First-principles data

Crystal, Functional, Remark, Harmonic free energy of adsorption at 10 Pa (200 °C) [eV], Harmonic free energy of adsorption at 10 Pa (300 °C) [eV], Harmonic free energy of adsorption at 10 Pa (400 °C) [eV]
SiF2(ads) on Ru(0001), optB88-vdW//rev-vdW-DF2, the same calculation in rev-vdW-DF2 missed its lab check on binding energies, -1.43, -1.18, -0.94